Calculated properties

Crystal & Symmetry & Case & Theory & Remark & Result \\
\hline
Sr3VSi2O8 & P-3m1, No. 164 & - & HSE & - & calculated width of the largest electronic gap close to E_F 3.372 eV; calculated HOMO-LUMO gap 3.372 eV; largest on-site spin moment 2.385 μ_B \\
KAuCdSe2 & P-1, No. 2 & strontium at the potassium position, site fraction 1/6 & mBEEF & - & calculated width of the largest electronic gap close to E_F 1.661 eV; calculated HOMO-LUMO gap 0.000 eV \\
AgCd2AlS4 & I-42m, No. 121 & - & RS-DDH & - & calculated width of the largest electronic gap close to E_F 2.726 eV; calculated HOMO-LUMO gap 2.726 eV \\
SrTa4O11 & P6_322, No. 182 & - & r2SCAN+D3(BJ) & - & calculated width of the largest electronic gap close to E_F 4.055 eV; calculated HOMO-LUMO gap 4.055 eV \\
SrGeV2O8 & P-3, No. 147 & neutral germanium on the vanadium site, 36 atoms per supercell & MS2 & - & calculated width of the largest electronic gap close to E_F 3.313 eV; calculated HOMO-LUMO gap 0.000 eV \\
Ge2Si9C & Cm, No. 8 & gallium at the silicon position (site 3 of 5), site fraction 1/36 & HSE & doubtful: the k-points may have missed a band edge, or a crossing of bands & calculated width of the largest electronic gap close to E_F 0.816 eV \\
TiTcPtAl & F-43m, No. 216 & - & r2SCAN+rVV10+SOC & - & calculated width of the largest electronic gap close to E_F 0.238 eV; calculated HOMO-LUMO gap 0.238 eV \\
Bi3InSb2Te9 & - & two-dimensional (2D) nanosheet & DFT-LDA & - & calculated width of the largest electronic gap close to E_F 0.629 eV; calculated HOMO-LUMO gap 0.629 eV \\